According to PET-OMat-S (machine-learned potential), tetragonal Co2FeBe (P4/mmm, tetragonal) has an elastic modulus C44 of 140.8 GPa, a Poisson's ratio (Hill) of 0.259, a polycrystalline longitudinal elastic wave velocity vl of 6.310 km s⁻¹, a polycrystalline transverse sound velocity of 3.599 km s⁻¹ and a θD^el of 550.6 K.